compound	case	method	remark	size of the quadrupole coupling C_Q of ¹¹⁵In (mean over 11 sites where that is In) [MHz]	size of the quadrupole coupling C_Q of ¹¹⁵In (lowest of 11 sites where that is In) [MHz]	size of the quadrupole coupling C_Q of ¹¹⁵In (highest of 11 sites where that is In) [MHz]	scatter (1σ) of the size of the quadrupole coupling C_Q of ¹¹⁵In (over 11 sites where that is In) [MHz]	size of the quadrupole coupling C_Q of ¹¹⁵In (mean over the 7 sites where it's bonded to 5 O) [MHz]	size of the quadrupole coupling C_Q of ¹¹⁵In (mean over the 4 sites where it's bonded to 6 O) [MHz]
low-density a-InGaZnO4 (ρ = 5.53 g/cm³)	metal atom (of those within 4 Å) whose 1s level changes most at interstitial H (charge +1)	r2SCAN meta-GGA	such values missed their lab check, which had only other elements; a learned potential made the glass; some sites include a lasting rearrangement of the glass	253	163	328	47	272	220